DFT results

Within r2SCAN+D3(BJ), Zr₂TiSnTe₈ (P2/m, No. 10) is found to have an average DOS within approximately ±0.4 eV of the Fermi level of 0.389 states/eV per atom.
Within DFT-PBEsol, Cu3AsSe4 (I-42m) (remark: doubtful: the average over energy may be far from the value at the Fermi level itself, and can even change the other way) is found to have an average DOS within approximately ±0.4 eV of the Fermi level of 0.393 states/eV per atom.
Within r2SCAN+SOC, a neutral Sb vacancy in Ti5Ge2Sb (I4/mcm) (32-atom cell) is found to have an average DOS within approximately ±0.4 eV of the Fermi level of 1.065 states/eV per atom.
Within SCAN, Zr₄GaC₂P (P6̄m2, No. 187) is found to have an average DOS within approximately ±0.4 eV of the Fermi level of 0.365 states/eV per atom.
A neutral Zn vacancy in BaAuZn₂Ge (I4mm, No. 107) (25-atom supercell) was studied in DFT-r2SCAN, where its average DOS within approximately ±0.4 eV of the Fermi level equals 0.346 states/eV per atom.
Within DFT-r2SCAN, a neutral La antisite on the Ag site in SrLa₂Ag₂Al₇ (C2/m, No. 12) (36-atom supercell) is found to have an average DOS within approximately ±0.4 eV of the Fermi level of 0.418 states/eV per atom.
Within DFT-HSE06, Al substituting for Cr in AlB2-type CrB₂ (12.5% Al substitution) is found to have an average DOS within approximately ±0.4 eV of the Fermi level of 0.162 states/eV per atom, a spin polarization ratio near the Fermi energy of 7.42 %, a total magnetic moment per cell of 15.84 μB and a largest local magnetic moment (spin contribution) of 2.468 μB.
Bi substituting for Pt in PtCu₃ (Pm3̄m, No. 221) (1 in every 8 substituted) was studied in DFT-HSE06, where its average DOS within approximately ±0.4 eV of the Fermi level equals 0.203 states/eV per atom.
W substituting for Ti in ZrTiGe (I4/mmm, No. 139) (1 in every 10 substituted) was studied in r2SCAN-L, where its average DOS within approximately ±0.4 eV of the Fermi level equals 0.873 states/eV per atom.
A neutral Ta vacancy in Ca₃ZrTa₃N₈ (R3̄m, No. 166) (30-atom supercell) was studied in HISS, where its average DOS within approximately ±0.4 eV of the Fermi level equals 0.163 states/eV per atom.
A neutral Zn antisite on the Pd site in SrPd₂Zn (C2/m, No. 12) (36-atom supercell) was studied in rev-vdW-DF2, where its average DOS within approximately ±0.4 eV of the Fermi level equals 0.351 states/eV per atom.
HfTi3VN5 (Cm) was studied in r2SCAN-L, where its average DOS within approximately ±0.4 eV of the Fermi level equals 0.426 states/eV per atom.
Within r2SCAN+rVV10, a neutral Sc vacancy in ScHfAg₄ (P4/mmm, No. 123) (24-atom supercell) is found to have an average DOS within approximately ±0.4 eV of the Fermi level of 0.510 states/eV per atom.
Within optB86b-vdW, Ga substituting for Al (next to 2 Co and 6 Ru) in Ru₂CoAl₃ (Fmmm, No. 69) (1 in every 12 substituted) is found to have an average DOS within approximately ±0.4 eV of the Fermi level of 0.681 states/eV per atom.
Y₄CoIrPd (P2/m, No. 10) was studied in DFT (LDA), where its average DOS within approximately ±0.4 eV of the Fermi level equals 0.606 states/eV per atom.
Within r2SCAN+SOC, Y substituting for Ba in BaMg2AuAg (I4mm) (1 in 5) is found to have an average DOS within approximately ±0.4 eV of the Fermi level of 0.508 states/eV per atom.
A neutral Pd antisite on the Ag site in ScPd₂Ag (P4/mmm, No. 123) (32-atom supercell) was studied in r2SCAN+D3(BJ), where its average DOS within approximately ±0.4 eV of the Fermi level equals 0.130 states/eV per atom.
Within r2SCAN+D3(BJ)-ATM, a neutral Ag vacancy (site 3 of 3) in ordered BaAg₂Sb₀.₅As₁.₅ (P4̄m2, No. 115) (30-atom supercell) is found to have an average DOS within approximately ±0.4 eV of the Fermi level of 0.376 states/eV per atom.
La₄SbTe₇ (P4̄m2, No. 115) was studied in DFT-r2SCAN (remark: doubtful), where its average DOS within approximately ±0.4 eV of the Fermi level equals 0.179 states/eV per atom.
ordered AgZnIn₀.₅Ga₀.₅ (Pm, No. 6) was studied in DFT-r2SCAN, where its average DOS within approximately ±0.4 eV of the Fermi level equals 0.306 states/eV per atom and its formation energy referenced to the P3m1 phases of AgZnGa and AgZnIn equals 3.246 meV per atom.
Ta4AlS8 (I-4m2) was studied in DFT-r2SCAN, where its average DOS within approximately ±0.4 eV of the Fermi level equals 0.441 states/eV per atom.
Within DFT-PBEsol, Hf₂NbMo₃ (R3̄m, No. 166) is found to have an average DOS within approximately ±0.4 eV of the Fermi level of 0.704 states/eV per atom.
Sc₂Ti₂MoAl₃ (F222, No. 22) was studied in DFT (LDA) (remark: doubtful: the average over energy may be far from the value at the Fermi level itself, and can even change the other way), where its average DOS within approximately ±0.4 eV of the Fermi level equals 0.554 states/eV per atom.
Within DFT-PBEsol, Ba substituting for Sr in Sr₂RuTlO₆ (C2/m, No. 12) (1 in every 6 substituted) (remark: not the ground state; doubtful: the moment doesn't fit the electron count, so bands are partly filled on this k-mesh) is found to have an average DOS within approximately ±0.4 eV of the Fermi level of 0.230 states/eV per atom, a spin polarization ratio near the Fermi energy of 64.11 %, a total magnetic moment per cell of 8.838 μB and a largest local magnetic moment (spin contribution) of 1.584 μB.